Crystal  Space group  Method  Result
rhombohedral ZrP2O6  No. 148  perturbation theory for the Raman spectrum (r2SCAN, on vdW-DF3-opt2's modes)  Raman scattering efficiency of the strongest peak in the 700–1400 cm⁻¹ range 296.4 10⁻⁹ per cm and steradian; Raman peak area ratio A(strongest, 700–1400 cm⁻¹)/A(total above 50 cm⁻¹) for non-LO modes 64 %; combined scattering efficiency of all Raman peaks from 700 to 1400 cm⁻¹ (longitudinal optical phonons omitted) 311.7 10⁻⁹ per cm and steradian
brannerite-type cadmium metavanadate  -  r2SCAN+rVV10  Raman scattering efficiency of the strongest peak in the 700–1400 cm⁻¹ range 2215.9 10⁻⁹ per cm and steradian; combined scattering efficiency of all Raman peaks from 700 to 1400 cm⁻¹ (longitudinal optical phonons omitted) 2502.6 10⁻⁹ per cm and steradian